{"formula": "Al2 Ce1 Ge2 (112̄0)", "sg": "No. 164", "case": "8.5 Å film", "xc": "PBEsol", "average nearest-neighbour interatomic distance [Å]": 2.623, "distance between the top and bottom atomic planes of the slab [Å]": 6.729, "smallest interatomic separation [Å]": 2.527}
{"formula": "Ba2 Bi3 O2 Sr4 (101)", "sg": "No. 139", "case": "14.9 Å film", "xc": "r²SCAN", "average nearest-neighbour interatomic distance [Å]": 2.796, "distance between the top and bottom atomic planes of the slab [Å]": 14.10, "smallest interatomic separation [Å]": 2.455}
{"formula": "B2 Fe1 Ni1 (010)", "sg": "No. 11", "case": "7.5 Å film", "xc": "PBEsol", "average nearest-neighbour interatomic distance [Å]": 1.924, "distance between the top and bottom atomic planes of the slab [Å]": 5.939, "smallest interatomic separation [Å]": 1.764}
{"formula": "lapieite (CuNiSbS₃)", "case": "(010) surface plane, 11.1 Å film", "xc": "r²SCAN", "average nearest-neighbour interatomic distance [Å]": 2.252, "distance between the top and bottom atomic planes of the slab [Å]": 9.627, "smallest interatomic separation [Å]": 2.114}
{"formula": "Co4NiCu", "sg": "P3m1", "case": "(11-20) surface, 4.9 Å film", "xc": "PBEsol", "average nearest-neighbour interatomic distance [Å]": 2.360, "distance between the top and bottom atomic planes of the slab [Å]": 3.640, "smallest interatomic separation [Å]": 2.318}
{"formula": "Hf1 N1 Ti1 (001)", "sg": "No. 12", "case": "14.5 Å film", "xc": "r²SCAN", "average nearest-neighbour interatomic distance [Å]": 2.127, "distance between the top and bottom atomic planes of the slab [Å]": 12.28, "smallest interatomic separation [Å]": 2.051}
{"formula": "As2 U1 (010)", "sg": "No. 62", "case": "3.8 Å film", "xc": "PBEsol", "average nearest-neighbour interatomic distance [Å]": 2.708, "distance between the top and bottom atomic planes of the slab [Å]": 2.332, "smallest interatomic separation [Å]": 2.708}
{"formula": "Sr3AgIn", "case": "(001) film, about 11 Å thick ({110} on the underlying tetragonal axes), with Ga for the outermost In", "xc": "PBEsol", "average nearest-neighbour interatomic distance [Å]": 3.206, "separation of the outermost nuclei along the surface normal [Å]": 8.599, "substituent–host nearest-neighbor distance in the film [Å]": 3.158}
{"formula": "Ca3 La4 (101)", "sg": "No. 139", "case": "11.1 Å film", "xc": "r²SCAN", "average nearest-neighbour interatomic distance [Å]": 3.611, "distance between the top and bottom atomic planes of the slab [Å]": 10.24, "smallest interatomic separation [Å]": 3.440}
{"formula": "Cd1 Cs2 Ge1 Te4 (100)", "sg": "No. 121", "case": "13.5 Å film", "xc": "HSE06", "average nearest-neighbour interatomic distance [Å]": 2.924, "distance between the top and bottom atomic planes of the slab [Å]": 12.04, "smallest interatomic separation [Å]": 2.597}
{"formula": "As1 Li1 (010)", "sg": "No. 14", "case": "10.5 Å film", "xc": "PBEsol", "average nearest-neighbour interatomic distance [Å]": 2.535, "distance between the top and bottom atomic planes of the slab [Å]": 9.341, "smallest interatomic separation [Å]": 2.358}
{"formula": "K2MnCl4Br2", "sg": "I4/mmm", "case": "(101) surface, 11.3 Å film", "xc": "HSE06", "average nearest-neighbour interatomic distance [Å]": 2.544, "distance between the top and bottom atomic planes of the slab [Å]": 9.164, "smallest interatomic separation [Å]": 2.269}
{"formula": "Mg1 O4 Zn3 (001)", "sg": "No. 12", "case": "11.1 Å film", "xc": "HSE06", "average nearest-neighbour interatomic distance [Å]": 1.908, "distance between the top and bottom atomic planes of the slab [Å]": 8.791, "smallest interatomic separation [Å]": 1.844}
{"formula": "Na1 Ni1 O2 (010)", "sg": "No. 59", "case": "6.8 Å film", "xc": "r²SCAN", "average nearest-neighbour interatomic distance [Å]": 1.984, "distance between the top and bottom atomic planes of the slab [Å]": 4.729, "smallest interatomic separation [Å]": 1.866}
{"formula": "Cs1 O3 V1 (010)", "sg": "No. 57", "case": "12.1 Å film", "xc": "r²SCAN", "average nearest-neighbour interatomic distance [Å]": 1.974, "distance between the top and bottom atomic planes of the slab [Å]": 11.01, "smallest interatomic separation [Å]": 1.635}
{"formula": "Sn2 Y1 Zn1", "case": "(100) film, about 9 Å thick, with Ge for the outermost Sn", "xc": "PBEsol", "average nearest-neighbour interatomic distance [Å]": 2.732, "separation of the outermost nuclei along the surface normal [Å]": 6.263, "substituent–host nearest-neighbor distance in the film [Å]": 2.451}
{"formula": "Cu1 Pt1 (110)", "sg": "No. 26", "case": "4.5 Å film", "xc": "r²SCAN", "average nearest-neighbour interatomic distance [Å]": 2.548, "distance between the top and bottom atomic planes of the slab [Å]": 2.293, "smallest interatomic separation [Å]": 2.505}
{"formula": "CoGe", "sg": "Pnma", "case": "(100) surface, 13.4 Å film", "xc": "r²SCAN", "average nearest-neighbour interatomic distance [Å]": 2.378, "distance between the top and bottom atomic planes of the slab [Å]": 13.08, "smallest interatomic separation [Å]": 2.339}
{"formula": "Ag1 Cu1 Sn1 Te3 (010)", "sg": "No. 11", "case": "4.3 Å film", "xc": "PBEsol", "average nearest-neighbour interatomic distance [Å]": 2.596, "distance between the top and bottom atomic planes of the slab [Å]": 3.205, "smallest interatomic separation [Å]": 2.422}
{"formula": "ZrTeS4", "sg": "C2/m", "case": "sheet, 5 layers", "xc": "HSE06+D3", "average nearest-neighbour interatomic distance [Å]": 2.577, "separation of the outermost nuclei along the surface normal [Å]": 27.01, "mean interlayer d-spacing [Å]": 6.021}
{"formula": "LaZr2Sn", "sg": "Cmcm", "case": "(001) surface, 6.6 Å film", "xc": "PBEsol", "average nearest-neighbour interatomic distance [Å]": 3.046, "distance between the top and bottom atomic planes of the slab [Å]": 4.545, "smallest interatomic separation [Å]": 2.939}
{"formula": "Ge1 Te1", "sg": "No. 166", "case": "sheet, 4 layers", "xc": "r2SCAN+rVV10", "average nearest-neighbour interatomic distance [Å]": 2.747, "separation of the outermost nuclei along the surface normal [Å]": 29.31, "mean interlayer d-spacing [Å]": 8.172}
{"formula": "Cu1 K5 Sb2 (101̄0)", "sg": "No. 166", "case": "5.1 Å film", "xc": "PBEsol", "average nearest-neighbour interatomic distance [Å]": 2.984, "distance between the top and bottom atomic planes of the slab [Å]": 5.166, "smallest interatomic separation [Å]": 2.427}
{"formula": "Br1 O4 Rb1 (100)", "sg": "No. 62", "case": "9.4 Å film", "xc": "HSE06", "average nearest-neighbour interatomic distance [Å]": 1.831, "distance between the top and bottom atomic planes of the slab [Å]": 9.020, "smallest interatomic separation [Å]": 1.603}
{"formula": "Ru4 V1 Zr5 (110)", "sg": "No. 123", "case": "9.1 Å film", "xc": "r²SCAN", "remark": "doubtful", "average nearest-neighbour interatomic distance [Å]": 2.734, "distance between the top and bottom atomic planes of the slab [Å]": 7.074, "smallest interatomic separation [Å]": 2.657}
{"formula": "Ga5 Mn2 Ti1 (100)", "sg": "No. 139", "case": "9.5 Å film", "xc": "PBEsol", "average nearest-neighbour interatomic distance [Å]": 2.565, "distance between the top and bottom atomic planes of the slab [Å]": 7.962, "smallest interatomic separation [Å]": 2.484}
{"formula": "AgCuTl2Cl6", "sg": "I4/mmm", "case": "(100) surface, 13.7 Å film", "xc": "r²SCAN", "average nearest-neighbour interatomic distance [Å]": 2.503, "distance between the top and bottom atomic planes of the slab [Å]": 13.54, "smallest interatomic separation [Å]": 2.210}
{"formula": "As1 Rh1 S1 (010)", "sg": "No. 29", "case": "11.5 Å film", "xc": "HSE06", "average nearest-neighbour interatomic distance [Å]": 2.286, "distance between the top and bottom atomic planes of the slab [Å]": 9.864, "smallest interatomic separation [Å]": 2.230}
{"formula": "N3 W1 Y1 (100)", "sg": "No. 40", "case": "3.7 Å film", "xc": "HSE06", "average nearest-neighbour interatomic distance [Å]": 1.892, "distance between the top and bottom atomic planes of the slab [Å]": 2.339, "smallest interatomic separation [Å]": 1.808}
{"formula": "Br2 Yb1 (010)", "sg": "No. 58", "case": "10.1 Å film", "xc": "HSE06", "average nearest-neighbour interatomic distance [Å]": 2.830, "distance between the top and bottom atomic planes of the slab [Å]": 9.502, "smallest interatomic separation [Å]": 2.791}
{"formula": "Ag1 In4 (100)", "sg": "No. 87", "case": "6.9 Å film", "xc": "PBEsol", "average nearest-neighbour interatomic distance [Å]": 2.933, "distance between the top and bottom atomic planes of the slab [Å]": 5.537, "smallest interatomic separation [Å]": 2.850}
{"formula": "MgRuGa2", "sg": "P21/c", "case": "(010) surface, 7.4 Å film", "xc": "r²SCAN", "average nearest-neighbour interatomic distance [Å]": 2.510, "distance between the top and bottom atomic planes of the slab [Å]": 7.284, "smallest interatomic separation [Å]": 2.398}